Simulation summary

According to r²SCAN+rVV10, the band of the torsion of OH bonded to Ge (mixed with the Ge-O stretch of OH bonded to Ge; the higher in wavenumber of 2 such; one mode per cell) at the reacting site after the step Ge-O-H* + Hf(NMe2)4 → Ge-O-Hf(NMe2)3* + HNMe2 (earlier: GeCl4 binds at O-H and loses Cl as HCl, then H2O replaces the grafted group's Cl with OH, releasing HCl (three times)) on Q³ α-cristobalite SiO2(101) surface (4.9 SiOH nm⁻²) (supercell cross-section 1.6 nm²) (remark: such values missed their lab check in r2SCAN+rVV10; the product may have lower forms) has a harm. freq. of 775 cm⁻¹ and a harmonic frequency with H replaced by D of 556 cm⁻¹.